Simulation summary

Calculations on MgZnSe2 (R-3m) (-3.6% biaxial strain in the (10-10) plane) with DFT (PBEsol) yield a calculated VBM–CBM gap of 0.19 eV.
With HSE03+SOC, we obtain for Al₄NSb₃ (I4̄2m) (+4.5% uniaxial deformation along [110], cell otherwise fixed) a calculated VBM–CBM gap of 0.22 eV.
With rMS-RPBEl, we obtain for VSb4 (C2/c) a calculated VBM–CBM gap of 0.00 eV.
Calculations on AlBNP (Pmm2) (+1.2% uniaxial strain along [001]) with HSE06 hybrid DFT yield a calculated VBM–CBM gap of 0.00 eV.